F atom adsorbed on the Ir(111) surface / rev-vdW-DF2 / ΔZPE of adsorption 0.04 eV / q<sub>ads</sub> (Bader) -0.57 e / work function change upon adsorption at one adsorbate per 1.03 nm² 0.33 eV / highest harmonic vibrational frequency of the adsorbate 497 cm-1
cyclo[C(CHCH3)CHCHCHCH] adsorbed on Ru(10-11) / rev-vdW-DF2 / ΔZPE of adsorption -0.06 eV / q<sub>ads</sub> (Bader) -0.59 e / work function change upon adsorption at one adsorbate per 0.93 nm² -1.03 eV / highest harmonic vibrational frequency of the adsorbate 3069 cm-1
CH<sub>3</sub>CH(CH<sub>3</sub>)OH adsorbed on the silicon-terminated (021) face of the C49 polymorph of TiSi<sub>2</sub> (a axis shortest, b axis longest) / rev-vdW-DF2 / ΔZPE of adsorption 0.03 eV / q<sub>ads</sub> (Bader) -0.06 e / work function change upon adsorption at one adsorbate per 1.36 nm² -0.80 eV / highest harmonic vibrational frequency of the adsorbate 3274 cm-1
SiCl2F2 adsorbed on Ni/Si-terminated NiSi(111) / rev-vdW-DF2 / ΔZPE of adsorption 0.02 eV / q<sub>ads</sub> (Bader) -0.05 e / work function change upon adsorption at one adsorbate per 1.16 nm² 0.02 eV / highest harmonic vibrational frequency of the adsorbate 947 cm-1
CH<sub>3</sub>CCH adsorbed on Si-terminated t-MoSi<sub>2</sub>(112) / rev-vdW-DF2 / ΔZPE of adsorption 0.09 eV / q<sub>ads</sub> (Bader) -1.53 e / work function change upon adsorption at one adsorbate per 1.24 nm² -0.31 eV / highest harmonic vibrational frequency of the adsorbate 2981 cm-1
SiH3F adsorbed on Mo(321) / rev-vdW-DF2 (remark: some starts fell apart, so it may be short-lived) / ΔZPE of adsorption -0.04 eV / q<sub>ads</sub> (Bader) -0.71 e / work function change upon adsorption at one adsorbate per 1.11 nm² 0.38 eV / highest harmonic vibrational frequency of the adsorbate 1582 cm-1